First-principles data

The recoil ejection of HfF2 from the surface of reconstruction of clean monoclinic HfO2(001) in which 2 F were then put in place of O at 2.8 per nm² (21.6 eV outward normal kick, whole HfF2 moiety with shared ligands, anchored by 4 Hf-O and 2 F-Hf bonds, Hf 1.21 Å below the highest atom, 1.06 nm² cell, 0 K, 1 trajectory) was studied in r2SCAN molecular dynamics, where its rise in potential energy 13.4 fs into the simulation equals 2.18 eV, its rise in potential energy 24.27 fs into the simulation equals 4.18 eV, its rise in potential energy 38.31 fs into the simulation equals 6.58 eV, its rise in potential energy 55.64 fs into the simulation equals 9.03 eV, its rise in potential energy 73.23 fs into the simulation equals 10.60 eV and its rise in potential energy 92.89 fs into the simulation equals 11.68 eV.
Within r2SCAN+rVV10, wurtzite AlN with 16.7% Mg and 16.7% Zr on the cation sublattice ((0001) layer under equibiaxial strain of -2%, one Al32Mg8Zr8N48 special quasi-random cell, domain-wall-free polarity inversion through the h-BN-like layered structure) is found to have a mean anion displacement relative to the cations of 1.213 Å and an effective charge of an anion over its travel of -2.93 e.
Within harmonic transition-state theory on optB88-vdW//rev-vdW-DF2, the reaction Ru(Me-amd)2(CO)2* → Ru(Me-amd)2(CO)* + CO* on Ru(0001) precovered with 1.3 Me-amd per nm² (1.59 nm² cell, Me-amd: N,N'-dimethylacetamidinate) (remark: the same calculation in rev-vdW-DF2 missed its lab check on clean surfaces' barriers; the search may have missed a lower arrangement of the layer; may be too fast, as any rise to the separated fragments isn't counted) is found to have a base-10 logarithm of the forward reaction rate constant in s⁻¹ at 200 °C of 11.1, a base-10 logarithm of the forward reaction rate constant in s⁻¹ at 300 °C of 11.6, a base-10 logarithm of the forward reaction rate constant in s⁻¹ at 400 °C of 11.8 and a log10 of the probability of reaction per impinging gas molecule at 300 °C, provided the layer does not block it of 0.0.
The etch step (*O)2SiF2 + HCl(g) + NH3(g) → (*O)SiClF2 + *OH + NH3(g) (HCl breaking the Si-O back bond, with NH3 as the proton's relay; once the site has reacted with 1 HF) on α-cristobalite SiO2(101) surface with 4.9 single silanols/nm² (1.63 nm² supercell) was studied in HSE06-D3(BJ)//r2SCAN+rVV10 with a CCSD(T) cluster correction (remark: r2SCAN+rVV10 missed its lab check on barriers; a better way to the gas may need less; a higher saddle may lie on the way; a proton is already shared or passed in the adsorbed state; the saddle covers only a later part of the step), where its overall barrier height (greatest energy of any state above any preceding one, desorption steps included) equals 2.04 eV.
La on Al's site next to Zn on Al's site in α-Al2O3 (space group R-3c) (charge 0, spin 1/2, about C1 symmetry, nucleus: Zn with 4 O at 1.88 to 2.06 Å, part of the defect, 2.43 Å from the atom with the most spin) was studied in r2SCAN on HSE06 geometries (remark: the isotropic part lacks core polarization), where its ⁶⁷Zn Fermi contact parameter a equals -8.99 MHz and its b(⁶⁷Zn) (hyperfine convention A∥ = a + 2b) equals -1.48 MHz.
HCl attack on an Al(OH)F(H2O)-OAl(OH)2(H2O) cluster representing Al2O3 with Al–O bond rupture in aqueous medium (with 3 extra waters treated explicitly, 1 mol L⁻¹ preassembled etchant, metal first coordinates the incoming group) was studied in PBE0-D3(BJ)/SMD//B3LYP-D4 (remark: this method missed its lab check; the metal has fewer neighbors than in many solids, so may react far more easily than its film; the metal may hold too few waters; ωB97M-V's barriers on metals are below measured ones; forms with a further bridge, which can be much lower, were left out), where its effective activation Gibbs energy at 25 °C (maximum rise above the lowest preceding minimum, reactants included) equals 67.8 kJ mol⁻¹ and its per-bond log10 TST rate (rate in s⁻¹) for 1 M preassociated etchant at T = 25 °C equals 0.9.
Within r2SCAN+rVV10//rev-vdW-DF2, the reaction Ta(CH3)3Cl2(g) + (CH3)3CNH2(g) → TaN(s) + 5/4 CH2CCH2(g) + 13/4 CH4(g) + 2 HCl(g) (remark: this method missed its lab check, putting depositions too far uphill) is found to have a reaction energy from total electronic energies of 0.94 eV, a ΔrG at 200 °C, pi = 1 bar for every gas of -2.13 eV, a ΔrG at 300 °C, pi = 1 bar for every gas of -2.68 eV and a ΔrG at 400 °C, pi = 1 bar for every gas of -3.22 eV.
Within r2SCAN+rVV10, the band of the symmetric Si-H stretch of SiH2 bonded to two Ge (one mode per cell) at the reacting site before the step SiH2* → SiH* + H* (bridging neighbouring atoms of two dimers in one row (Ge and Ge)) on otherwise unpassivated Si(001)-2×1 with one Ge surface layer (2.4 nm² supercell) (remark: not checked against measurements) is found to have a surface-normal component of the infrared intensity per cell of 30 km/mol.
The reaction Ti-O + NH3 → Ti-NH2 + H-O of one molecule with one Ti-O bond in amorphous SrTiO3 (at one 1.78 Å bond picked as typical, with the attacked Ti bonded to 4 O, and the leaving O to 1 Ti and 3 Sr at angles of 99°, 108° and 133° to the bond) was studied in r2SCAN+rVV10 (remark: a learned potential made the glass; other bonds change too; the attacked bond doesn't fully break), where its ZPE correction to the TS energy (relative to the gas-phase molecule and the empty glass) equals 0.00 eV and its ΔE_ZPE for the reaction (starting from the free gas and the empty glass) equals 0.10 eV.
the reaction Rh(cod)(Cp)* → Rh(cod)* + (Cp)* on Rh(111) precovered with 5.7 NH per nm² (1.57 nm² cell, cod: 1,5-cyclooctadiene) was studied in optB88-vdW//rev-vdW-DF2 (remark: the same calculation in rev-vdW-DF2 missed its lab check on clean surfaces' barriers; the barrier may be too high, as the path starts above the reactants' lowest state; a lower path may have been missed), where its Ea from the adsorbed reactant equals 2.31 eV and its transition-state level on the energy profile, with the gas-phase reactant as zero equals 1.07 eV.
Within r2SCAN on HSE06 geometries, N on O's site next to a vacancy of O in MgO (space group Fm-3m) (charge +2, spin 1/2, about C2 symmetry, nucleus: O with 6 Mg at 2.07 to 2.17 Å, 2.9 Å from the atom with the most spin, mean of 2 alike) (remark: in a test radical the isotropic part was over 25% off the all-electron value) is found to have an isotropic hyperfine interaction with the oxygen-17 nucleus of -4.35 MHz and an axial component of the ¹⁷O hyperfine tensor, (A∥ − A_iso)/2 of -4.20 MHz.
An O atom (in C5H7O2; bonded to C, and to Zr of the surface) of reacted acetylacetone (enol) (split into C5H7O2 (on Zr) and H (on O)) on hydroxylated monoclinic ZrO2(001), with 7.5 bridging OH per nm² (coverage 0.93 per nm²) was studied in r2SCAN+rVV10 (remark: other products may be lower), where its O–C bond length equals 1.28 Å, its distance from adsorbate O to the bonded surface Zr atom equals 2.13 Å and its vertical distance above the highest heavy atom of the adsorbate-free surface equals 0.9 Å.
Within r2SCAN ΔSCF, an N atom (bonded to 5 Ta at 2.03 to 2.17 Å; 3.2 Å from the defect's centre; 2.7 Å into the electrode from the electrode's outer plane) at interstitial O (3.3 Å into the electrode from the electrode's outer plane) in a stack of TaN(001)/a-SiO2/TaN(001) stack with 4.0 extra O atoms per nm² (remark: atoms' shifts narrowly missed their lab check; one small model of the interface; includes a wider rearrangement of the stack) is found to have a N 1s CEBE (zero at EF, scale calibrated to one measured line) of 397.28 eV and a N 1s CLS vs. the average BE in the defect-free electrode interior of -0.76 eV.
Within r2SCAN, a Zn atom (bonded to 4 O; 3.36 Å from the defect) at interstitial H (charge +1; as a hydroxyl; nearest metals Ga at 2.4 Å, Zn at 2.6 Å, Ga at 3.2 Å, Zn at 3.4 Å and Zn at 3.6 Å) in amorphous gallium-zinc oxide (1:1 Ga:Zn) (remark: not checked against measurements; a learned potential made the glass; includes a lasting rearrangement of the glass; without the cell's charged background, about 0.2 eV higher per unit of positive charge; with the core hole its sign may differ) is found to have a Zn 1s binding energy shift without final-state effects, relative to the Zn average in the defect-free film of 0.20 eV and an initial-state Zn 1s core-level binding energy shift relative to the same atom in the defect-free structure of 0.07 eV.
Within LAK on r2SCAN geometries, an O atom (bonded to 3 Ga; 3.60 Å from the defect) at interstitial H (charge -1; as a hydroxyl; nearest metals In at 2.3 Å, Ga at 2.5 Å, Ga at 2.6 Å, Ga at 2.7 Å and Zn at 3.0 Å) in amorphous multicomponent oxide with In, Ga and Zn cations in a mole ratio of 2:3:1 (remark: such values missed their lab check; a learned potential made the glass; metals trap two of the electrons, and in HSE06 such forms are almost never as stable as charge +1; includes a lasting rearrangement of the glass) is found to have a ¹⁷O NMR quadrupolar coupling parameter C_Q of 4.22 MHz.
Within r2SCAN+rVV10, a nonpolar o-phase (Pbcn) Hf0.5Zr0.5O2 (111) film with 5 layers of metal ions and vacuum on both sides (indexing basis (a, b, c) = (4.9, 5.7, 5.2) Å, interleaved Hf and Zr planes, ε∥ = -1.5% (biaxial), both faces bare) (remark: not checked against measurements; it may have no barrier to the lower form; only metastable) is found to have a surface formation energy (mean of both faces, relative to the equally strained crystal) of 1.64 J/m², a total energy referenced to the zero-strain bulk monoclinic phase (space group P21/c) of 626.1 meV per cation, a ΔE above the lowest-energy configuration found for the same film of 97 meV per cation and an E_vac at the face with positive polarisation charge referenced to E_vac at the face with negative polarisation charge of 0.11 eV.
Sc migration by the vacancy mechanism in RuAl (space group Pm-3m) (starting from Sc on Ru's site and a vacancy of Ru, whose lowest pair has Sc moved to Al's site) was studied in r2SCAN (remark: this method missed its lab check; an upper bound), where its diffusion activation energy at constant vacancy concentration equals 2.04 eV.
Within LAK on r2SCAN geometries, an O atom (bonded to 2 In and 2 Ga at 1.94 to 2.24 Å) in amorphous multicomponent oxide with In, Ga and Zn cations in a mole ratio of 3:1:1 (quenched, defect-free, sample ID 7) (remark: such values missed their lab check; a learned potential made the glass) is found to have a ¹⁷O NMR quadrupolar coupling parameter C_Q of 1.51 MHz.
A Zn atom (bonded to 4 O; 3.70 Å from the defect) at an O vacancy (charge 0; the missing O was bonded to 2 Ga and 2 Zn; nearest metals Ga at 1.5 Å, Ga at 1.6 Å, Zn at 2.5 Å, Zn at 2.8 Å and Zn at 3.3 Å) in amorphous multicomponent oxide with In, Ga and Zn cations in a mole ratio of 1:1:4 was studied in r2SCAN (remark: not checked against measurements; a learned potential made the glass; includes a lasting rearrangement of the glass; with the core hole its sign may differ), where its Zn 1s binding energy shift without final-state effects, relative to the Zn average in the defect-free film equals 0.09 eV and its initial-state Zn 1s core-level binding energy shift relative to the same atom in the defect-free structure equals -0.10 eV.
Within r2SCAN ΔSCF on r2SCAN+rVV10 geometries, an N atom (in C8H24HfN4; bonded to 2 C and Hf; one of 3 alike) of reacted Hf(NMe2)4 (turned into C8H24ClHfN4 (with Cl from the slab, on Ge)) on chlorine-passivated Ge(100)-2×1 surface with a single Cl on every dimer atom (adsorption density 0.78 nm⁻²) (remark: its lab check passed, but had no case like this; other products may be lower) is found to have a BE(N 1s) relative to E_vac of the surface prior to adsorption (single-line experimental calibration) of 402.74 eV.
Within r2SCAN with semicore states, a Zn atom (bonded to 4 O at 1.91 to 2.33 Å) in amorphous multicomponent oxide with In, Ga and Zn cations in a mole ratio of 1:3:6 (quenched, defect-free, sample ID 7) (remark: such values missed their lab check; a learned potential made the glass) is found to have a QCC C_Q for Zn-67 of 34.1 MHz.
Within PBEsol, the band of the skeletal bend at N bonded to two C and two Mo (mixed with the Mo-N stretch of N bonded to two C and two Mo; the lower in wavenumber of 2 such; one mode per cell) at the reacting site after the step NMe2* → MeN=CH2* + H* (earlier: NMe2 is adsorbed alone) on clean Mo(110) (1.1 nm² supercell) (remark: such values missed their lab check in r2SCAN+rVV10; the product may have lower forms) is found to have a harmonic vibrational frequency of 386 cm-1.
An O atom (bonded to 1 In and 2 Ga; 2.71 Å from the defect) at an O vacancy holding one H (charge +1; as H on metal; the missing O was bonded to 1 In and 2 Ga; nearest metals In at 1.6 Å, Ga at 1.9 Å, Ga at 3.2 Å, In at 3.2 Å and Ga at 3.3 Å) in amorphous indium-gallium oxide (2:1 In:Ga) was studied in HSE06 on r2SCAN geometries (remark: such values missed their lab check; a learned potential made the glass; includes a lasting rearrangement of the glass), where its ¹⁷O NMR quadrupolar coupling parameter C_Q equals 5.47 MHz.
Within r2SCAN, a Ga atom (bonded to 4 O; 3.65 Å from the defect) at interstitial H (charge -1; as H on metal; nearest metals Ga at 1.5 Å, Zn at 2.4 Å, Ga at 2.5 Å, Ga at 2.9 Å and Ga at 3.3 Å) in amorphous Ga-Zn oxide (Ga:Zn = 2:1) (remark: not checked against measurements; a learned potential made the glass; usually not the lowest form at this charge; without the cell's charged background, about 0.2 eV higher per unit of positive charge; with the core hole its sign may differ) is found to have a Ga 1s binding energy shift without final-state effects, relative to the Ga average in the defect-free film of -0.05 eV and an initial-state Ga 1s core-level binding energy shift relative to the same atom in the defect-free structure of 0.06 eV.